| Formula | Space group | System | Theory | Remark | Result | lab value |
|---|---|---|---|---|---|---|
| Br5 Cl1 N2 Y4 | No. 8 | - | PET-OMAD-S (machine-learned potential) | - | ΔH_f -2.06 eV/atom | - |
| C4 Ge1 Si3 | No. 115 | uniaxial strain ε = -3% along [001] | GFN1-xTB (tight binding) | - | computed E_gap 2.17 eV | - |
| tellurium(IV) oxide | No. 135 | - | HLE16 | - | computed E_gap 3.91 eV | TeO2 (α, P41212): optical gap 3.75 eV |
| CuBi2VO6 | C2/m | - | optB88-vdW | doubtful: it includes the strain energy of another functional's geometry | ΔH_f -1.64 eV/atom | - |
| IrPtAl2 | Cmme | - | DFT-PBEsol | - | volume per atom 14.2 Å3/atom | - |
| Cu1 Nb1 Zn1 | No. 63 | in the NbIrZn lattice | DFT-PBEsol | - | electronic DOS in a window of about ±0.2 eV centered on the Fermi energy 0.772 states/eV per atom; unscreened plasma energy averaged over polarisation directions 3.786 eV; orientationally averaged ρλ figure of merit 11.59 10⁻¹⁶ Ω m² | - |
| Sb4S5 | P21 | - | rVV10 | - | softest optical mode frequency at q = 0 (negative if unstable) 25.31 cm-1 | - |
| Pb4 S1 Sn1 Te4 | No. 166 | (10-10) biaxial strain, ε = -1% | DFT-r2SCAN | without LO-TO splitting | maximum zone-center phonon frequency (no LO-TO splitting) 186 cm-1 | - |
| Ti3Co2Ir3 | P-62m | -3.6% uniaxial strain along [0001], other dimensions held | DFT-r2SCAN | - | electronic DOS in a window of about ±0.2 eV centered on the Fermi energy 0.910 states/eV per atom; strain-induced change in total energy 21.64 meV/atom; uniaxial stress (tension positive) -14.15 GPa | - |
| germanium diphosphide | No. 205 | - | DFT-r2SCAN | without LO-TO splitting | maximum zone-center phonon frequency (no LO-TO splitting) 490 cm-1 | - |
| I3 In2 Na1 | No. 71 | (010) biaxial strain, ε = -3% | DFT (LDA) | - | ε_∞ (isotropic average) 7.723; isotropically averaged refractive index n(λ → ∞) 2.779 | - |
| Al1 Ga3 Ge2 Rb4 Si2 | No. 44 | +2.4% uniaxial deformation along [001], cell otherwise fixed | PET-MAD-S 1.6+D3(BJ) (machine-learned potential) | - | softest optical mode frequency at q = 0 (negative if unstable) 47.81 cm-1 | - |
| Br2 Ca1 Cd1 | No. 166 | - | r2SCAN+rVV10+SOC | - | volume per atom 35.3 Å3/atom | - |
| PtAgCu2 | I4/mmm | - | DFT-HSE06 | - | electronic DOS in a window of about ±0.2 eV centered on the Fermi energy 0.194 states/eV per atom; average v_F 11.95 10⁵ m/s | - |
| S2 Te1 Zn3 | No. 156 | (0001) biaxial strain, ε = -1.5% | PBEsol0 | - | computed E_gap 1.78 eV | - |
| Al1 Hf4 Pd1 | No. 97 | - | DFT-PBEsol | - | C33 175.6 GPa; C44 31.34 GPa; Poisson's ratio from the Hill-averaged bulk and shear moduli 0.414; longitudinal wave speed c_L in a polycrystal 3.657 km s⁻¹; transverse sound velocity v_t of the polycrystalline aggregate 1.400 km s⁻¹; Debye temperature (elastic) 176.2 K | - |
| Mo1 S4 Zr1 | No. 8 | - | rVV10 | without LO-TO splitting | maximum zone-center phonon frequency (no LO-TO splitting) 368 cm-1 | - |
| Ga1 K1 Te2 | No. 140 | - | DFT-HSE06 | without LO-TO splitting | maximum zone-center phonon frequency (no LO-TO splitting) 230 cm-1 | - |
| As1 Nb1 Os1 | No. 216 | - | DFT-PBEsol | - | computed E_gap 0.15 eV | - |
| InGaO3 II | - | +2.25% shear, axes [0001] and [11-20] | PET-OMat-S (machine-learned potential) | - | strain-induced change in total energy 1.658 meV/atom; tangential stress 1.964 GPa | - |
| Ge3 Pb1 | No. 12 | - | DFT-r2SCAN | - | ΔH_f 0.18 eV/atom | - |
| Ag3 Ni1 | No. 139 | - | DFT-r2SCAN | - | volume per atom 15.5 Å3/atom | - |
| C6 N6 O3 | No. 176 | - | r2SCAN+D3(BJ) | doubtful | volume per atom 12.9 Å3/atom | - |
| Ge1 Hf2 O8 Zr1 | No. 121 | - | HSE06+BSE | - | E_b (lowest direct exciton) 0.736 eV; lowest bright exciton energy 5.377 eV; BSE refractive index at 589 nm 2.184 | - |